Calculated properties

We ran PBEsol on anatase-type SnO2 and found that its relative energy E_rel (reference: Cc structure) is -359.1 meV atom⁻¹.